Computed values

crystal, method, energy relative to quartz [kJ/mol per T]
ATS-type SiO₂ molecular sieve at 8 bar and 365 K, PBE-D3(BJ), 10.2